DFT results

| Crystal | Space group | Case | Method | Density of electronic states g(E) within roughly 0.2 eV on either side of the Fermi level [states/eV per atom] | Strain energy [meV per atom] | Average of the two in-plane principal stresses (tension taken as positive) [GPa] |
|---|---|---|---|---|---|---|
| GaGe₂SbTe₅ | P3m1 | biaxially strained by -1.5% in the (0001) plane | rVV10 | 0.379 | 2.866 | -0.947 |